At the DFT-r2SCAN level, Ti at the coincidence interface of Ru(0001) with N-terminated TiN(111) (most stable site, one solute atom per 1.01 nm², matched at 16:13 surface cells, rotated by 13.9°, TiN strained by 0.3% and 0.3%) (remark: an idealized interface, with no sites tried inside the TiN) shows a shortest Ti-N distance from the solute of 2.06 Å, a shortest Ti-Ru distance from the solute of 2.66 Å, a Bader charge of the Ti solute of 1.65 e and a Voronoi volume of the Ti solute of 12.3 Å³.
According to DFT-r2SCAN, Ti at the coincidence interface of Cu(111) with N-terminated wurtzite AlN(000-1) (most stable site, one solute atom per 0.72 nm², matched at 13:9 surface cells, rotated by 13.9°, AlN strained by -2.2% and -2.2%) (remark: an idealized interface, with no sites tried inside the AlN) has a shortest Ti-N distance from the solute of 2.08 Å, a shortest Ti-Cu distance from the solute of 2.56 Å, a shortest Ti-Al distance from the solute of 2.71 Å, a Bader charge of the Ti solute of 1.73 e, a Hirshfeld magnetic moment of the Ti solute of 0.00 μB and a Voronoi volume of the Ti solute of 12.6 Å³.
According to DFT-r2SCAN, titanium at the coincidence-lattice interface between the (001) faces of Mo and TiN (ground-state solute site, one solute per 0.79 nm² of interface, lattice-matched at 8:9 surface cells with a 45° twist, TiN strained by -0.7% and -0.7%) (remark: an idealized interface, with no sites tried inside the TiN) has a shortest Ti-N distance from the solute of 2.30 Å, a shortest Ti-Mo distance from the solute of 2.82 Å, a shortest Ti-Ti distance from the solute of 3.15 Å, a Bader charge of the Ti solute of 1.31 e, a Hirshfeld magnetic moment of the Ti solute of 0.00 μB and a Voronoi volume of the Ti solute of 18.0 Å³.